HSE gives Ba6NiAu (P-31c) (+1.5% shear strain between [1-100] and [0001]) a density of electronic states g(E) within roughly 0.4 eV on either side of the Fermi level of 0.762 states/eV per atom, a strain-induced change in total energy of 0.263 meV per atom and a τ of 0.109 GPa.
GGA-PBEsol gives MoTaCN (P63mc) (25% unlike-species pairs, P3m1 ordering) (remark: doubtful: a label or description may not fit the structure that was computed) a density of electronic states g(E) within roughly 0.4 eV on either side of the Fermi level of 0.456 states/eV per atom and a total energy minus that of the P3m1 configuration in which 12% of pairs are unlike of 25.52 meV per atom.
MACE-MPA-0 (machine-learned potential) predicts that HfTi2CrN4 (R3m) (pressurized to 6 GPa) has a volume of 9.6 Å³/atom.
WC gives SnTi2 (P63/mmc) an elastic tensor component C44 of 52.66 GPa, a Voigt-Reuss-Hill Poisson ratio ν_VRH of 0.287, a longitudinal sound velocity vl (polycrystalline) of 5.629 km s⁻¹, a polycrystalline transverse sound velocity of 3.078 km s⁻¹ and an elastic-constant Debye temperature TD of 390.4 K.
r²SCAN predicts that iron monosilicide (P21/c) (under uniaxial strain of +1.6% in the [100] direction, other dimensions fixed) has a net magnetic moment μ of 0.48 μ_B/atom. In the lab, unstrained FeSi (phase not stated) shows a saturation moment per atom of 0.1 μB (5 K, disordered alloy, per Fe atom, magnetisation measurements).
RPA@r2SCAN predicts that PTe (Cmcm) has a heat of formation of 0.45 eV atom⁻¹.
GGA-PBEsol gives NiV (P4/mmm) (-1% uniaxial deformation along [001]) a density of electronic states g(E) within roughly 0.2 eV on either side of the Fermi level of 0.952 states/eV per atom, a ⟨vF⟩ of 3.661 10⁵ m/s, a strain-induced change in total energy of 1.140 meV per atom and a uniaxial normal stress (compression negative) of -2.710 GPa.
GGA-PBEsol predicts that calcium hexafluorotitanate (Fm-3m) ((001)-plane biaxial strain: +2%, cell clamped out of plane) (remark: doubtful) has a harmonic mean of the directional hole effective masses of 5.042 m0.